CaGaTeO5 (C2/c, no. 15)
functional: DFT-r2SCAN
volume: 13.4 Å³ per atom

FrTlMnCl4 (P21/m, no. 11)
functional: r2SCAN+U+rVV10
volume: 31.2 Å³ per atom

Ca3Cr3N5 (P-1, no. 2)
functional: DFT-r2SCAN
volume: 13.3 Å³ per atom

Cs2AgU3Se8 (Cm, no. 8)
functional: r2SCAN+rVV10
volume: 35.7 Å³ per atom